r2SCAN+U with the gap of HSE06, with independent particles predicts that LiCuO2 [P2_1/c, No. 14] (gap: HSE06, wavelength: 261, period: 106, width: 32, height: 158) has a film refractive index at 261 nm of 1.34 and an extinction coefficient κ of the film at a wavelength of 261 nm of 2.48.